First-principles data

r²SCAN+rVV10 with HSE06 band edges gives 1L-TeO$_2$/1L-ZrSe$_2$ a conduction-band edge of the top layer above that of the bottom layer of 1.95 eV.

r²SCAN+rVV10 gives Fm-3m LaS(100) on P63/mmc MgMoN2(0001), fit 3 (remark: this method failed a lab check: work of separation) a work of separation (WoS) of 0.969 J m⁻².

r²SCAN+rVV10 with HSE06 band edges gives SiO$_2$(001) [P4$_1$2$_1$2] on Ca$_4$P$_2$O(001) a valence-band edge of the film above that of the substrate of -4.60 eV and a conduction-band edge of the film above that of the substrate of 0.922 eV.

r²SCAN+rVV10 predicts that P63/mmc NbSe2(0001) on P-3m1 CaMg2As2(0001) has a d$_{min}$ (film–substrate) of 2.65 Å and an interfacial dipole shift of 1.77 eV.

r²SCAN predicts that a (104)-oriented Al$_2$Au$_2$Sr surface [I4/mmm, tetragonal] has a surface energy γ of 1.0 J m⁻².

r²SCAN+rVV10 predicts that TiN(001) on TiO2-ended SrTiO3(001) (cubic perovskite structure) (remark: this method failed a lab check: a work of adhesion's change between two substrates) has an interfacial cleavage energy of 1.59 J m⁻², a work of adhesion (capped at twice the metal surface energy) of 1.59 J m⁻² and a contact angle θ of 96.1 deg.

r²SCAN+rVV10 predicts that Ca$_4$As$_2$O(001) on an AgInTe$_2$(001) substrate has a work of separation (WoS) of 0.946 J m⁻², a d$_{min}$ (film–substrate) of 2.60 Å and an interfacial dipole shift of -1.69 eV.

r²SCAN+rVV10 gives Bi$_2$Se$_3$O$_{10}$(11$\bar{1}$) on a MgF$_2$(100) substrate a work of separation (WoS) of 0.597 J m⁻², a d$_{min}$ (film–substrate) of 2.10 Å and an interfacial dipole shift of -0.790 eV.